CrTi4S8 (C2/m, no. 12) was studied in r2SCAN, where its magnetization M equals 0.0 Bohr magnetons per atom.